r2SCAN0 predicts that zinc-blende AlP (space group F-43m) has a theoretical bandgap energy of 3.2 eV. When it is measured, the band gap is 2.52 eV (0 K, indirect).

DFT-HSE06 gives Al4InP4As (space group R3m, #160) (+2% uniaxial deformation along [1-100]) a theoretical bandgap energy of 1.8 eV.